Computed values

With HSE12, we obtain for AuCuGe2Sr (I-4m2, no. 119) (+2.25% (001) biaxial strain) a lowest optical-branch frequency at the BZ center (negative for an imaginary mode) of 34.78 cm-1. With r²SCAN, we obtain for Mg2ZnO3 (Immm) (+0.8% uniaxial strain along [001]) a lattice constant a of 2.988 Å, a b-axis length of 4.208 Å, a lattice parameter c of 9.029 Å, a mass per unit volume of 4.739 g/cm^3, an average distance from each atom to its closest neighbor of 2.099 Å and a distance from magnesium to the closest atom in its first coordination shell of 2.096 Å. Calculations on Pd4W (I4/m, no. 87) with HSE06 yield a volume of 14.7 Å³ per atom. Calculations on CuTi3 (I4/mmm, no. 139) with HISS yield a density of states within about 0.2 eV of the Fermi energy of 0.880 states/eV per atom and a Fermi-surface average of vF of 2.711 10⁵ m/s.